{"compound": "SnGe4Se2Te3", "space_group": "R3m", "method": "DFT (PBEsol)", "formation energy [eV/atom]": -0.2}